Calculated properties

DFT-r2SCAN gives Ba2NdRuO6 (space group C2/m) a density of 6.65 g/cm3 and an energy above the convex hull of competing phases of -41 meV/atom.

r²SCAN+U gives Cs7Ni2F11 (space group Cmmm) a calculated band-gap energy of 4.65 eV.